* Ni adatom on Ni/Si-terminated fluorite NiSi2(331), ideal cut, lowest-energy termination: RPBE + transition-state theory with r2SCAN vibrations (remark: the same calculation in r2SCAN missed its lab check on pure metals' adatoms; which defect holds an off-stoichiometry is unsure; a lower path may exist; this ideal face wouldn't be stable in equilibrium) lg(δD) for surface mass transport parallel to [-110], δD in cm³/s, T = 100 °C, stoichiometric crystal -38.8, lg(δD) for surface mass transport parallel to [-110], δD in cm³/s, T = 300 °C, stoichiometric crystal -28.3, lg(δD) for surface mass transport parallel to [-110], δD in cm³/s, T = 400 °C, stoichiometric crystal -25.5
* Ir_ad on Si-terminated IrSi(011) (MnP prototype), ideal cut, lowest-energy termination: PBEsol + transition-state theory with r2SCAN vibrations (remark: the same calculation in r2SCAN missed its lab check on pure metals' adatoms; the perfect crystal would probably distort at 0 K; a lower path may exist; the crystal distorts easily, so it may depend on the cell; may not be converged with the cell's size) lg(δD) for surface mass transport parallel to [100], δD in cm³/s, T = 100 °C, stoichiometric crystal -49.1, lg(δD) for surface mass transport parallel to [100], δD in cm³/s, T = 300 °C, stoichiometric crystal -35.1, lg(δD) for surface mass transport parallel to [100], δD in cm³/s, T = 400 °C, stoichiometric crystal -31.2